HSE06@PBE gives AlGaIn₂As₄ [#8] a theoretical band gap of 0.9 eV.
PBEsol gives In6AlP5As2 [R3m] a theoretical band gap of 0.3 eV.